Ge2Sn2S3Se (space group R3m) by DFT-PBEsol => cell length a 3.935 Å, lattice parameter c 39.53 Å, D_calc 5.241 g/cm³, mean distance to the closest neighbouring atom 2.704 Å, minimum first-shell distance around Sn 2.750 Å, longest Sn bond length in the first coordination shell 3.064 Å
InGa5PAs5 (space group P3m1) by DFT-r2SCAN => cell length a 4.017 Å, lattice parameter c 19.95 Å, D_calc 5.175 g/cm³, mean distance to the closest neighbouring atom 2.450 Å
ordered K3AuI0.5Br1.5 (space group No. 5) by DFT-HSE06 => cell length a 8.342 Å, lattice parameter b 14.49 Å, lattice parameter c 8.335 Å, D_calc 3.482 g/cm³, mean distance to the closest neighbouring atom 3.349 Å, β (conventional cell) 109.6 deg
TaIrAu (space group No. 44) by DFT-r2SCAN => cell length a 2.951 Å, lattice parameter b 3.821 Å, lattice parameter c 8.625 Å, D_calc 19.47 g/cm³, mean distance to the closest neighbouring atom 2.762 Å
Hg4SnPb3S4 (space group P3m1) by DFT-PBEsol => cell length a 8.276 Å, lattice parameter c 5.284 Å, D_calc 8.852 g/cm³, mean distance to the closest neighbouring atom 2.779 Å
Mg6Hf2ZrIn3 (space group No. 12), at 2 GPa by DFT-r2SCAN => cell length a 10.79 Å, lattice parameter b 6.078 Å, lattice parameter c 7.537 Å, D_calc 6.306 g/cm³, mean distance to the closest neighbouring atom 3.037 Å, minimum first-shell distance around Hf 3.034 Å
SrMgZnGa2 (space group No. 119), +0.75% biaxial strain in the (110) plane by DFT-r2SCAN => cell length a 4.406 Å, lattice parameter c 11.40 Å, D_calc 4.755 g/cm³, mean distance to the closest neighbouring atom 2.773 Å, minimum first-shell distance around Mg 2.708 Å, longest Mg bond length in the first coordination shell 2.708 Å
FeNi2Te4 (space group No. 12), +2% biaxial strain in the (001) plane by DFT-r2SCAN => cell length a 12.73 Å, lattice parameter b 3.976 Å, lattice parameter c 6.586 Å, D_calc 7.920 g/cm³, mean distance to the closest neighbouring atom 2.572 Å, minimum first-shell distance around Fe 2.584 Å
Li5HF4 (space group R-3m), +3% biaxial strain in the (0001) plane by DFT-r2SCAN => cell length a 2.907 Å, lattice parameter c 34.36 Å, D_calc 2.212 g/cm³, mean distance to the closest neighbouring atom 2.030 Å, minimum first-shell distance around F 2.027 Å, longest F bond length in the first coordination shell 2.028 Å
ordered Cs1.25K0.75S0.5Se0.5 (space group No. 8), +1.2% uniaxial strain along [100] by DFT-r2SCAN => cell length a 19.11 Å, lattice parameter b 5.678 Å, lattice parameter c 9.825 Å, D_calc 3.176 g/cm³, mean distance to the closest neighbouring atom 3.420 Å, minimum first-shell distance around S 3.318 Å
ordered In0.25Ga0.25Al0.5Sb (space group No. 115) by DFT-r2SCAN => cell length a 4.429 Å, lattice parameter c 12.52 Å, D_calc 4.905 g/cm³, mean distance to the closest neighbouring atom 2.695 Å, minimum first-shell distance around Ga 2.680 Å, longest Ga bond length in the first coordination shell 2.680 Å
In4Sb3P (space group Cm), -1% uniaxial strain along [001] by DFT-r2SCAN => cell length a 16.75 Å, lattice parameter b 4.537 Å, lattice parameter c 7.723 Å, D_calc 5.453 g/cm³, mean distance to the closest neighbouring atom 2.701 Å, minimum first-shell distance around Sb 2.774 Å
ordered In0.8Al0.2N (space group No. 119) by DFT-r2SCAN => cell length a 3.434 Å, lattice parameter c 24.45 Å, D_calc 6.405 g/cm³, mean distance to the closest neighbouring atom 2.090 Å
Al2PN (space group P4/mmm) by DFT-r2SCAN => cell length a 3.285 Å, lattice parameter c 4.601 Å, D_calc 3.308 g/cm³, mean distance to the closest neighbouring atom 2.300 Å, mean Al–neighbor distance (6 nearest neighbors) 2.316 Å
Pt2AuCu5 (space group I4/mmm) by DFT-r2SCAN => cell length a 5.465 Å, lattice parameter c 7.130 Å, D_calc 14.11 g/cm³, mean distance to the closest neighbouring atom 2.629 Å
Fe5Ge (space group No. 12) by DFT-PBEsol => cell length a 6.885 Å, lattice parameter b 3.975 Å, lattice parameter c 4.878 Å, D_calc 8.754 g/cm³, mean distance to the closest neighbouring atom 2.412 Å, mean Ge–neighbor distance (8 nearest neighbors) 2.445 Å